Calculated properties

orthorhombic SnGeO4 (Cmmm) by r²SCAN+rVV10 => CB to CB+1 separation ΔE at the CBM k-point 4.63 eV, closest approach in energy of the top valence band to the next lower band around the VBM 0.63 eV, minimum eigenvalue of the hole effective-mass tensor 1.33 mₑ, highest hole effective mass in any crystal direction 1.81 mₑ, depth of the highest opposite-spin valence state below the valence band maximum 0.00 eV, splitting between the top two valence bands at the VBM 0.79 eV
CaSnO3 (Pnma) by DFT-r2SCAN => CB to CB+1 separation ΔE at the CBM k-point 2.65 eV, closest approach in energy of the top valence band to the next lower band around the VBM 0.00 eV, minimum eigenvalue of the hole effective-mass tensor 2.99 mₑ, highest hole effective mass in any crystal direction 5.17 mₑ, depth of the highest opposite-spin valence state below the valence band maximum 0.00 eV, splitting between the top two valence bands at the VBM 0.00 eV
cubic perovskite strontium metasilicate by DFT-r2SCAN => CB to CB+1 separation ΔE at the CBM k-point 2.66 eV, closest approach in energy of the top valence band to the next lower band around the VBM 0.00 eV, minimum eigenvalue of the hole effective-mass tensor 1.58 mₑ, highest hole effective mass in any crystal direction 1.58 mₑ, depth of the highest opposite-spin valence state below the valence band maximum 0.00 eV, splitting between the top two valence bands at the VBM 0.00 eV
orthorhombic PbLu2S4 (Pnma) by r²SCAN+rVV10 => CB to CB+1 separation ΔE at the CBM k-point 0.02 eV, closest approach in energy of the top valence band to the next lower band around the VBM 0.00 eV, minimum eigenvalue of the hole effective-mass tensor 0.80 mₑ, highest hole effective mass in any crystal direction 2.41 mₑ, depth of the highest opposite-spin valence state below the valence band maximum 0.00 eV, splitting between the top two valence bands at the VBM 0.04 eV
hexagonal Sn3WO6 (P6_3) by r²SCAN+rVV10 => CB to CB+1 separation ΔE at the CBM k-point 0.09 eV, closest approach in energy of the top valence band to the next lower band around the VBM 0.02 eV, minimum eigenvalue of the hole effective-mass tensor 2.71 mₑ, highest hole effective mass in any crystal direction 3.19 mₑ, depth of the highest opposite-spin valence state below the valence band maximum 0.00 eV, splitting between the top two valence bands at the VBM 0.17 eV
tetragonal AgGaTe2 (silver gallium telluride) (I-42d) by DFT-r2SCAN => CB to CB+1 separation ΔE at the CBM k-point 1.49 eV, closest approach in energy of the top valence band to the next lower band around the VBM 0.10 eV, minimum eigenvalue of the hole effective-mass tensor 0.27 mₑ, highest hole effective mass in any crystal direction 0.54 mₑ, depth of the highest opposite-spin valence state below the valence band maximum 0.00 eV, splitting between the top two valence bands at the VBM 0.17 eV
orthorhombic SrSi2O5 (Cmce) by DFT-r2SCAN => CB to CB+1 separation ΔE at the CBM k-point 0.81 eV, closest approach in energy of the top valence band to the next lower band around the VBM 0.00 eV, minimum eigenvalue of the hole effective-mass tensor 0.81 mₑ, highest hole effective mass in any crystal direction 27.45 mₑ, depth of the highest opposite-spin valence state below the valence band maximum 0.00 eV, splitting between the top two valence bands at the VBM 0.04 eV
Sr3SiO (Pnma) by r²SCAN+rVV10 => CB to CB+1 separation ΔE at the CBM k-point 0.06 eV, closest approach in energy of the top valence band to the next lower band around the VBM 0.00 eV, minimum eigenvalue of the hole effective-mass tensor 0.26 mₑ, highest hole effective mass in any crystal direction 0.27 mₑ, depth of the highest opposite-spin valence state below the valence band maximum 0.00 eV, splitting between the top two valence bands at the VBM 0.02 eV